{"formula": "diamond cubic elemental silicon", "case": "(Sb_Si–C_i) defect complex, q = 0, point group Cs", "xc": "r²SCAN", "average C–Si bond length (3 bonds of the defect C, 64-site supercell, single k-point) [angstrom]": 1.772, "total spin moment m_spin [μB]": 1}